| Compound | Symmetry | Case | Method | Result |
|---|---|---|---|---|
| CdMgTe4Zn2 | Cm | -0.75% biaxial strain in the (001) plane | r2SCAN meta-GGA | longest Zn bond length in the first coordination shell 2.666 Å; strain perpendicular to the (001) plane 0.774 % |
| Ag3Ge2Zn3 | Pmm2 | +1.6% biaxial strain in the (001) plane | r2SCAN meta-GGA | longest Zn bond length in the first coordination shell 2.982 Å; strain perpendicular to the (001) plane -2.250 % |
| Pb4SeTe5Zn2 | Pm | -1.6% biaxial strain in the (010) plane | DFT (PBE) | longest Zn bond length in the first coordination shell 2.728 Å; strain perpendicular to the (010) plane 0.887 % |
| ZnTa2O6 | C2/m | at 15 GPa | DFT (PBEsol) | longest Zn bond length in the first coordination shell 1.862 Å; relative change in volume ΔV/V0 -9.958 % |